1. rock salt lead selenide, Bi-for-Pb substitution: DD-RSH-CAM nearest-neighbor Bi-Se distance (charge state +1) 2.94 Å, Δr(Bi) from the lattice site, q = +1 0.01 Å